m-ZrO2, Cl incorporated on the O sublattice paired with F incorporated on the O sublattice, charge -1, spin 1/2, on the O site with 3 Zr at a mean 2.09 Å and the O site with 3 Zr at a mean 2.09 Å, about C1 symmetry, nucleus: Zr with 7 O at 2.06 to 2.29 Å, 3.26 Å from the atom with the most spin by HSE06 (remark: hardly checked against measurements for such a metal; this charge is never the stable one; much of the isotropic part may be the PAW potential's error; the isotropic part is numerically unsure by about 3 MHz; the orbital term is left out, and may be large; the isotropic part lacks core polarization) => zirconium-91 principal hyperfine coupling (smallest in magnitude) 11.7 MHz, zirconium-91 principal hyperfine coupling (intermediate in magnitude) 16.4 MHz, zirconium-91 principal hyperfine coupling (largest in magnitude) 20.4 MHz
ordered Hf0.5Zr0.5O2 [Pc], Al incorporated on the Hf sublattice paired with N incorporated on the O sublattice, polar orthorhombic phase, Hf and Zr in alternate (001) planes, charge +3, spin 1/2, on the O site with 2 Hf and 1 Zr at a mean 2.11 Å, about C1 symmetry, nucleus: Zr with 7 O at 2.05 to 2.32 Å, 3.11 Å from the atom with the most spin by HSE06 (remark: the isotropic part is numerically unsure by about 3 MHz; the isotropic part lacks core polarization) => zirconium-91 principal hyperfine coupling (smallest in magnitude) -10.5 MHz, zirconium-91 principal hyperfine coupling (intermediate in magnitude) -10.7 MHz, zirconium-91 principal hyperfine coupling (largest in magnitude) -20.0 MHz